Calculated properties

* am-In2O3, In atom (bonded to 5 O; 3.88 Å from the defect) at an O vacancy (charge +2; the missing O was bonded to 4 In; nearest metals In at 2.1 Å, In at 2.2 Å, In at 2.9 Å, In at 3.0 Å and In at 3.9 Å): LAK on r2SCAN geometries (remark: such values missed their lab check, which had only other elements; a learned potential made the glass) C_Q (e²qQ/h) of ¹¹⁵In -250 MHz
* the gas-phase dissociative ionization e⁻ + LaH2(NH2) → LaH2 + NH2⁺ + 2 e⁻: CCSD(T)//ωB97X-D3(BJ) (remark: not checked against measurements) thermodynamic threshold (T = 0 K) 15.31 eV
* planar-constrained hexagonal h-GaN with 8.33% of the cations replaced by B, pinned to the wurtzite polymorph's (0001) surface mesh, biaxial in-plane strain of 0%, cation disorder from a single Ga44B4N48 SQS: HSE06 on r2SCAN+rVV10 geometries (remark: not checked against measurements) ΔE relative to the wurtzite film 476.2 meV per formula unit
* the aqueous cleavage of the Si-O bond of SiH3-OH by HF with H3O⁺, 3 further explicit waters, etchant at 1 mol/L, its parts already together, associative path: LC-ωPBE-D3(BJ)/SMD//B3LYP-D4 (remark: this method missed its lab check) Gibbs energy change ΔG for forming the prereaction complex from the separated reactants at 25 °C 25.4 kJ/mol, ΔG_TS1 vs. isolated reactants (Si–F bond making plus 3 H transfers, T = 25 °C) 45.9 kJ/mol, G_rel of the intermediate (adduct, 25 °C, separated reactants as reference) 9.3 kJ/mol, ΔG(TS2, Si–O cleavage + H transfer) vs. separated reactants at 25 °C 11.0 kJ/mol, G(product complex) − G(separated reactants) at 25 °C 5.8 kJ/mol
* pristine ruthenium (0001) substrate, Hf atom (bonded to 4 Br, and to 4 Ru of the surface) of intact adsorbed HfBr4, adsorption density 0.99 nm⁻²: r2SCAN ΔSCF on r2SCAN+rVV10 geometries (remark: not checked against measurements; less sure for a transition metal in a compound) ΔBE(Hf 4f7/2) vs. Hf bonded to 4 Br in gas-phase HfBr4, after adding the work function Φ of the adsorbate-free surface -3.53 eV, hafnium 4f7/2 chemical shift (initial-state part, relative to hafnium bonded to 4 Br in HfBr4 vapour, after adding the work function of the surface without adsorbates) -0.66 eV, relaxation contribution to the Hf 4f7/2 chemical shift relative to Hf bonded to 4 Br in the free HfBr4 molecule, after addition of the adsorbate-free substrate's work function -2.87 eV
* amorphous Al2O3 with 7.2 OH per nm², chlorotrimethylsilane adsorbed, 1.11 nm² cell: r2SCAN+rVV10 (remark: not checked against measurements; one patch of a glass that a learned potential made; the slab has a lower form) ΔE_ads for the molecularly adsorbed state (negative = stable) -0.70 eV
* SiH4(a) → SiH3(a) + H(a) on the Mo(110) surface with a preadsorbed chlorine density of 8.9 atoms/nm², 1.12 nm² surface supercell: r2SCAN+rVV10//rev-vdW-DF2 (remark: not checked against measurements; an adsorbed state may be short-lived; it may split as it lands; the layer rearranges into a higher form than its reference, and a lower one may exist) reaction energy with each species adsorbed separately -0.14 eV
* rutile MgF2 (No. 136), Cu_i defect: r²SCAN minimum Cu–F interatomic distance in charge state +3 1.82 Å
* interstitial oxygen in amorphous indium gallium oxide (In:Ga = 1:2), site hosting a peroxide anion at net defect charge 0, cation–O distances 1.95 Å (Ga) and 2.18 Å (In) for one atom, 2.14 and 2.15 Å (both In) for the other, electron chemical potential at the CBM, ½O2 reference state: HISS (remark: a learned potential made the glass; not checked against measurements, and a related check on crystals missed; a single hole may be bound too weakly; one site in one model; includes a lasting rearrangement of the glass) formation energy at charge -1 -0.29 eV
* diamond (C), C_i-C_i, charge +1, spin 1/2, about C2h symmetry, nucleus: C with 4 C at 1.41 to 1.60 Å, 1.98 Å from the atom with the most spin, mean of 2 alike: HSE06 smallest-magnitude principal value of the ¹³C hyperfine tensor 30.4 MHz, A(¹³C) principal value (second largest in magnitude) 31.1 MHz, largest-magnitude principal component of the carbon-13 HFC tensor 38.6 MHz, core polarisation term of the ¹³C isotropic HFCC -1.20 MHz
* CO adsorbed on CH3-terminated Si(111), with one CH3 on each top Si atom, molecular adsorption, coverage 0.87 nm⁻²: r2SCAN+rVV10 total Bader charge summed over the adsorbate atoms, net of nuclear charge -0.01 e, change in vacuum level on adsorption 0.00 eV
* bond scission of adsorbed Al(CH3)F2 that gives Al(CH3)F* and F* on tungsten (110): r2SCAN+rVV10//rev-vdW-DF2 (remark: this method puts whole depositions too far uphill) reaction energy with each species adsorbed separately 0.54 eV